Computed values

## RhAgTe$_{4}$ (P2/m)
DFT-r2SCAN results
lattice constant a: 5.303 Å
lattice constant b: 4.083 Å
lattice constant c: 7.517 Å
density: 7.360 g/cm³
mean distance to the nearest neighbour: 2.680 Å
mean distance from Rh to its 6 nearest neighbours: 2.674 Å

## BiNbO4 (I41/a)
DFT-PBEsol results
static permittivity: 38.8
experiment: BiNbO4 (phase not stated): static permittivity 43 (ceramic, at microwave frequency)